First-principles data

[optPBE-vdW] Al₂Co₂IrMn₂Pd (P4̄m2): mean density of states in a window of roughly ±0.4 eV centred on EF = 0.421 states/eV per atom, spin polarisation in the vicinity of the Fermi level = 50.52 %, maximum atom-resolved spin moment = 3.191 μ_B
[GAM] strontium hafnium zirconium phosphide (Sr₂HfZrP₄) (Cmmm), ordered P2/m structure with 62% unlike-atom pairs: mean density of states in a window of roughly ±0.4 eV centred on EF = 0.263 states/eV per atom
[MS-PBEl] cadmium tin diarsenide (Ama2): mean density of states in a window of roughly ±0.4 eV centred on EF = 0.117 states/eV per atom
[PBEsol] PbPd6Bi (Cmmm), P4/mmm order: mean density of states in a window of roughly ±0.4 eV centred on EF = 0.440 states/eV per atom
[vdW-DF] Fe₅Pb intermetallic (P4/mmm), ferromagnetic: mean density of states in a window of roughly ±0.4 eV centred on EF = 0.830 states/eV per atom, spin polarisation in the vicinity of the Fermi level = -28.23 %, maximum atom-resolved spin moment = 2.570 μ_B
[HSE12s] VPtGa intermetallic (Cmcm): mean density of states in a window of roughly ±0.4 eV centred on EF = 0.261 states/eV per atom, maximum atom-resolved spin moment = 2.312 μ_B
[r2SCAN+D3(BJ)] tungsten molybdenum titanium selenide (WMo₂TiSe₈) (P3m1), ε_[112̄0] = +2.4%, uniaxial: mean density of states in a window of roughly ±0.4 eV centred on EF = 0.151 states/eV per atom, ΔE vs. the undeformed cell = 5.565 meV/atom, axial stress under uniaxial loading (tensile positive) = 3.492 GPa
[LDA] Pt₂S₂SeTe (P2₁/m): mean density of states in a window of roughly ±0.4 eV centred on EF = 0.234 states/eV per atom
[PBEsol] La-438 (I4/mmm) (remark: doubtful: two programs disagree under PBEsol): mean density of states in a window of roughly ±0.4 eV centred on EF = 0.338 states/eV per atom
[PBEsol] MnAg3Se4 (I-42m), spins ferromagnetic: mean density of states in a window of roughly ±0.4 eV centred on EF = 0.475 states/eV per atom, spin polarisation in the vicinity of the Fermi level = 52.57 %, maximum atom-resolved spin moment = 2.437 μ_B
[PBEsol] iron zinc oxide (FeZn₃O₄) (Amm2), 120° magnetic spiral: mean density of states in a window of roughly ±0.4 eV centred on EF = 0.387 states/eV per atom, maximum atom-resolved spin moment = 3.482 μ_B, energy relative to the FM-initialized state = 24.28 meV per Fe atom
[LDA] Mo₃NbSe₇Te (P3m1): mean density of states in a window of roughly ±0.4 eV centred on EF = 0.263 states/eV per atom
[HSE06] Hf₃Zr₂TiPd₆ intermetallic (Cmm2): mean density of states in a window of roughly ±0.4 eV centred on EF = 0.634 states/eV per atom
[HSE06] TiRuSi (Pnma), +1% uniaxial strain along [010] (remark: doubtful: the average over energy may be far from the value at the Fermi level itself, and can even change the other way): mean density of states in a window of roughly ±0.4 eV centred on EF = 0.201 states/eV per atom
[LDA] Nb2VPt (P42/mmc), spins ferromagnetic: mean density of states in a window of roughly ±0.4 eV centred on EF = 1.179 states/eV per atom, maximum atom-resolved spin moment = 0.000 μ_B
[r2SCAN] manganese silicide (Mn₅Si₃) (P6₃/mcm), (0001) biaxial strain, ε = -1% (remark: doubtful: the average over energy may be far from the value at the Fermi level itself, and can even change the other way): mean density of states in a window of roughly ±0.4 eV centred on EF = 0.932 states/eV per atom